Computed values

DFT-LDA predicts that substitutional tin on the silicon site (site 2 of 2) in Ca2AgSi3 [Fmmm] (1 in 12) (remark: doubtful: it includes the strain energy of another functional's geometry) has a substitution energy of 0.50 eV.
HSE predicts that the Rh2Al3(0001) surface [P-3m1] (10.2 Å film) has a calculated electronic band gap of 0.00 eV.
TM predicts that a two-dimensional (2D) nanosheet of Hf2TaSe3Te3 [Cm] (2 layers) has an average DOS within approximately ±0.2 eV of the Fermi level of 0.392 states/eV per atom.
r²SCAN gives Zr2Ti3VN8 [Cm] a mass density of 5.691 g cm⁻³, a mean nearest-neighbour (NN) spacing of 2.015 Å, a unit cell dimension a of 9.706 Å, a b lattice parameter of 2.959 Å, a lattice constant c of 9.936 Å and a conventional unit cell angle β of 90.23 °.